| Compound | Space group | Case | Theory | Result |
|---|---|---|---|---|
| Y-Zn-Al compound Y₂Zn₂Al | #71 | wavelength: 300, thickness: 10 | GGA-PBE | metric chroma (C*) 10; solar absorptance of a flat surface 40 %; light transmittance τ_v for a 10-nm-thick layer 37 %; hyperbolic bandwidth 0.00 eV |
| Ba₂F₂GaGe₃ | #115 | wavelength: 633, thickness: 10 | GGA-PBEsol | metric chroma (C*) 6; solar absorptance of a flat surface 55 %; light transmittance τ_v for a 10-nm-thick layer 43 %; hyperbolic bandwidth 0.31 eV |
| B₈Cl₂Nb₅ | #71 | wavelength: 633, thickness: 10 | r2SCAN+rVV10 | metric chroma (C*) 10; solar absorptance of a flat surface 40 %; light transmittance τ_v for a 10-nm-thick layer 34 %; hyperbolic bandwidth 0.27 eV |
| calcium chromium carbide (CaCrC₂) | #194 | wavelength: 633, thickness: 10 | GGA-PBE | metric chroma (C*) 10; solar absorptance of a flat surface 54 %; visible light transmittance of a film 10 nm thick 42 %; hyperbolic bandwidth 0.16 eV; variation of reflectance R with polarisation at 633 nm 14 points |
| BaPtGa | Pnma | wavelength: 633, thickness: 10 | GGA-PBE | metric chroma (C*) 5; solar absorptance of a flat surface 43 %; light transmittance τ_v for a 10-nm-thick layer 32 %; hyperbolic bandwidth 0.00 eV |
| mercury tantalum sulfide (Hg₃TaS₂) | #160 | wavelength: 633, thickness: 10 | r2SCAN meta-GGA | metric chroma (C*) 2; solar absorptance of a flat surface 53 %; light transmittance τ_v for a 10-nm-thick layer 36 %; hyperbolic bandwidth 0.00 eV |
| Ba-Ca-Hg compound BaCaHg | #107 | wavelength: 532, thickness: 10 | GGA-PBEsol | metric chroma (C*) 5; solar absorptance of a flat surface 37 %; visible light transmittance of a film 10 nm thick 41 %; hyperbolic bandwidth 0.00 eV; variation of reflectance R with polarisation at 532 nm 6 points |
| zirconium aluminum antimonide (ZrAlSb) | #62 | wavelength: 633, thickness: 10 | GGA-PBEsol | metric chroma (C*) 4; solar absorptance of a flat surface 44 %; light transmittance τ_v for a 10-nm-thick layer 19 %; hyperbolic bandwidth 0.00 eV |
| strontium nickel phosphide (SrNiP) | #194 | wavelength: 633, thickness: 10 | r2SCAN meta-GGA | metric chroma (C*) 22; solar absorptance of a flat surface 47 %; light transmittance τ_v for a 10-nm-thick layer 57 %; hyperbolic bandwidth 0.89 eV |
| YNiAl4Ge2 | R-3m | wavelength: 633, thickness: 10 | r2SCAN meta-GGA | metric chroma (C*) 4; solar absorptance of a flat surface 51 %; light transmittance τ_v for a 10-nm-thick layer 20 %; hyperbolic bandwidth 0.00 eV |
| thorium cadmium telluride (Th₂CdTe) | #225 | wavelength: 633, thickness: 10 | GGA-PBEsol | metric chroma (C*) 11; solar absorptance of a flat surface 30 %; visible light transmittance of a film 10 nm thick 27 %; hyperbolic bandwidth 0.00 eV; variation of reflectance R with polarisation at 633 nm 0 points |
| Pd-Tl compound PdTl | #191 | wavelength: 633, thickness: 10 | GGA-PBEsol | metric chroma (C*) 7; solar absorptance of a flat surface 32 %; light transmittance τ_v for a 10-nm-thick layer 26 %; hyperbolic bandwidth 0.00 eV |
| kagome CoSn | - | - | r2SCAN meta-GGA | metric chroma (C*) 5; CIE 1976 lightness (L*) 69; a* value -4; b* value 4; smallest principal value of ħω_p 1.84 eV; solar absorptance of a flat surface 48 % |
| calcium platinum germanide (Ca₂Pt₂Ge) | #71 | wavelength: 633, thickness: 10 | GGA-PBE | metric chroma (C*) 8; solar absorptance of a flat surface 44 %; visible light transmittance of a film 10 nm thick 41 %; hyperbolic bandwidth 0.45 eV; variation of reflectance R with polarisation at 633 nm 57 points |
| Li-Mg-In compound Li₂MgIn₃ | #51 | wavelength: 200, thickness: 10 | r2SCAN meta-GGA | metric chroma (C*) 6; solar absorptance of a flat surface 19 %; visible light transmittance of a film 10 nm thick 24 %; hyperbolic bandwidth 0.00 eV; variation of reflectance R with polarisation at 200 nm 9 points |
| zirconium telluride (ZrTe₃) | #11 | wavelength: 633, thickness: 10 | r2SCAN meta-GGA | metric chroma (C*) 5; solar absorptance of a flat surface 55 %; light transmittance τ_v for a 10-nm-thick layer 47 %; hyperbolic bandwidth 0.50 eV |
| barium germanide (BaGe₃) | #221 | wavelength: 800, thickness: 10 | GGA-PBEsol | metric chroma (C*) 0.00; solar absorptance of a flat surface 22 %; visible light transmittance of a film 10 nm thick 15 %; hyperbolic bandwidth 0.00 eV; variation of reflectance R with polarisation at 800 nm 0 points |
| NSbTh | #139 | wavelength: 1064, thickness: 10 | r2SCAN meta-GGA | metric chroma (C*) 20; solar absorptance of a flat surface 45 %; visible light transmittance of a film 10 nm thick 72 %; hyperbolic bandwidth 1.71 eV; variation of reflectance R with polarisation at 1064 nm 60 points |
| MgZnGa | P4/nmm | wavelength: 633, thickness: 10 | GGA-PBEsol | metric chroma (C*) 6; solar absorptance of a flat surface 29 %; light transmittance τ_v for a 10-nm-thick layer 7 %; hyperbolic bandwidth 0.00 eV |
| Ba2Pd4Sb2S | P-3m1 | wavelength: 633, thickness: 10 | GGA-PBEsol | metric chroma (C*) 12; solar absorptance of a flat surface 50 %; visible light transmittance of a film 10 nm thick 52 %; hyperbolic bandwidth 0.11 eV; variation of reflectance R with polarisation at 633 nm 10 points; spectrally averaged (400–700 nm) volume-normalised absorption of a small nanosphere in water 25.3 μm² per μm³ |
| magnesium hafnium aluminum boride (Mg₂HfAl₅B₄) | #187 | wavelength: 532, thickness: 10 | GGA-PBEsol | metric chroma (C*) 2; solar absorptance of a flat surface 15 %; light transmittance τ_v for a 10-nm-thick layer 15 %; hyperbolic bandwidth 0.00 eV |
| Ca-Mg-Pd compound CaMgPd | #189 | wavelength: 633, thickness: 10 | r2SCAN meta-GGA | metric chroma (C*) 15; solar absorptance of a flat surface 28 %; visible light transmittance of a film 10 nm thick 46 %; hyperbolic bandwidth 0.00 eV; variation of reflectance R with polarisation at 633 nm 12 points |
| magnesium zinc boride (Mg₃Zn₅B) | #189 | wavelength: 633, thickness: 10 | GGA-PBEsol | metric chroma (C*) 3; solar absorptance of a flat surface 22 %; visible light transmittance of a film 10 nm thick 24 %; hyperbolic bandwidth 0.00 eV; variation of reflectance R with polarisation at 633 nm 4 points |
| LiNiSn | R-3m | wavelength: 633, thickness: 10 | GGA-PBEsol | metric chroma (C*) 9; solar absorptance of a flat surface 37 %; visible light transmittance of a film 10 nm thick 34 %; hyperbolic bandwidth 0.00 eV; variation of reflectance R with polarisation at 633 nm 14 points; spectrally averaged (400–700 nm) volume-normalised absorption of a small nanosphere in water 23.5 μm² per μm³ |
| CsCl-type CaTl | Pm-3m | wavelength: 633, thickness: 10 | r2SCAN+rVV10 | metric chroma (C*) 19; solar absorptance of a flat surface 26 %; visible light transmittance of a film 10 nm thick 50 %; hyperbolic bandwidth 0.00 eV; variation of reflectance R with polarisation at 633 nm 0 points |
| Ca-Pd-Ga compound CaPd₂Ga₂ | #139 | wavelength: 633, thickness: 10 | GGA-PBE | metric chroma (C*) 18; solar absorptance of a flat surface 31 %; visible light transmittance of a film 10 nm thick 45 %; hyperbolic bandwidth 0.00 eV; variation of reflectance R with polarisation at 633 nm 10 points |
| Sc-Nb-Os compound ScNbOs₂ | #225 | wavelength: 633, thickness: 10 | r2SCAN meta-GGA | metric chroma (C*) 4; solar absorptance of a flat surface 45 %; visible light transmittance of a film 10 nm thick 11 %; hyperbolic bandwidth 0.00 eV; variation of reflectance R with polarisation at 633 nm 0 points |
| yttrium cobalt aluminum silicide (YCoAlSi) | #63 | wavelength: 633, thickness: 10 | GGA-PBEsol | metric chroma (C*) 6; solar absorptance of a flat surface 43 %; light transmittance τ_v for a 10-nm-thick layer 37 %; hyperbolic bandwidth 0.00 eV |
| ZrRuRhCu | F-43m | wavelength: 633, thickness: 10 | r2SCAN meta-GGA | metric chroma (C*) 4; solar absorptance of a flat surface 35 %; visible light transmittance of a film 10 nm thick 24 %; hyperbolic bandwidth 0.00 eV; variation of reflectance R with polarisation at 633 nm 0 points; spectrally averaged (400–700 nm) volume-normalised absorption of a small nanosphere in water 12.0 μm² per μm³ |
| Ca-Y-Pt-Zn compound CaYPtZn | #216 | wavelength: 633, thickness: 10 | GGA-PBEsol | metric chroma (C*) 2; solar absorptance of a flat surface 39 %; light transmittance τ_v for a 10-nm-thick layer 52 %; hyperbolic bandwidth 0.00 eV |
| barium thallium antimonide (BaTl₂Sb) | #123 | wavelength: 532, thickness: 10 | GGA-PBEsol | metric chroma (C*) 1; solar absorptance of a flat surface 32 %; visible light transmittance of a film 10 nm thick 25 %; hyperbolic bandwidth 0.00 eV; variation of reflectance R with polarisation at 532 nm 2 points |
| Pd-Hg-In compound Pd₅HgIn₄ | #166 | wavelength: 800, thickness: 10 | GGA-PBEsol | metric chroma (C*) 8; solar absorptance of a flat surface 31 %; light transmittance τ_v for a 10-nm-thick layer 49 %; hyperbolic bandwidth 0.00 eV |